Computed values

mTASK predicts that the NaAg4Cl5 (100) surface (I4/mmm) (5.8 Å thick film) (remark: doubtful: the cells may differ in a second way, such as a distortion that only some of them made, so their differences needn't come from the stated change) has an E_vac − E_VBM of 5.24 eV.
SG4 gives the Sr2Pd2Ga (100) surface (Fdd2) (5.1 Å thick film) an electronic density of states near the Fermi level (within about 0.2 eV) of 0.598 states/eV per atom.
r²SCAN predicts that the V2Ni13 (010) surface (P-1) (11.4 Å thick film) has a specific surface energy of 3.00 J/m2.
r²SCAN gives the (110) surface of Sc3RhGa2 (P4/mmm) (7.0 Å film) a mean distance to the closest neighbouring atom of 2.801 Å, a slab thickness between the outermost nuclei of 4.930 Å and a shortest interatomic contact of 2.611 Å.
rVV10 gives a neutral Ta vacancy (site 3 of 3) in Ta3WS7Se (Cm) (36-atom cell) an electronic density of states near the Fermi level (within about 0.4 eV) of 0.529 states/eV per atom.
HSE12s predicts that the SrScPt2Zn (100) surface (I-4m2) (10.4 Å thick film) has a theoretical energy band gap of 0.00 eV.
HSE06 gives Cd replacing Al in ordered ZrIn0.5Al0.5 (I4/mmm) (sublattice concentration 1/8) an energy of substitution of 0.64 eV.
PBEsol gives Al replacing Ge in Fe5Ge3 (P63/mcm) (sublattice concentration 1/12) an electronic density of states near the Fermi level (within about 0.4 eV) of 0.931 states/eV per atom, a near-E_F spin polarization of -56.74 %, a total spin moment per cell of 35.06 Bohr magnetons and a maximum local spin moment of 2.321 Bohr magnetons.